Computed values

SnSi5Ge6 (space group Pm), neutral Ge interstitial, 24-atom cell, from the pure elements
functional: GGA-PBEsol
remark: doubtful: it includes the strain energy of another functional's geometry
E_f: 2.7 eV

Y3Sc2InN6, (010) film, ~7 Å thick ({110} of the parent tetragonal lattice), outermost Y replaced by Al
functional: GGA-PBE
mean distance to the closest neighbouring atom: 2.184 Å
separation of the outermost nuclei along the surface normal: 4.556 Å
substituent–host nearest-neighbor distance in the film: 2.014 Å

FePt2Ni (space group No. 12)
functional: WC
magnetic moment: 1.2 μB/atom

PtPdGeSi (space group Pmc21)
functional: PW91
DOS near EF (about ±0.2 eV): 0.239 states/eV per atom